Calculated properties

When a C atom (in a molecule with no bond to the surface; bonded to H and 2 C; one of 4 alike) of intact adsorbed benzotriazole on a-SiO2 functionalized with OH at 4.1 groups/nm² (at a coverage of 0.69/nm²) is calculated with HSE06 ΔSCF on r²SCAN+rVV10 geometries (remark: its lab check passed, but had no case like this; one small patch, and a learned potential made the glass; the surface is metastable, as it has a lower form), the BE(C 1s) relative to E_vac of the surface prior to adsorption (single-line experimental calibration) is 290.09 eV.